Simulation summary

DFT (r2SCAN) predicts that the Mn-Co-Rh compound Mn₄Co₃Rh (I4/mmm) has a saturation magnetic polarisation J_s of 1.97 T and a spin polarization of the density of states at the Fermi level of 71 %.
DFT (r2SCAN) predicts that SrRh6GeAs3 (P-6m2) has a free-carrier plasma frequency of 3.05 eV, a Fermi-surface rms average of v_F of 3.52 ×10⁵ m/s, a ρ·λ of 20.0 ×10⁻¹⁶ Ω m², a min. plasma freq. of 2.95 eV, a maximum plasma frequency of 3.11 eV and a resistivity–mean free path product along the best axis of 19.4 ×10⁻¹⁶ Ω m².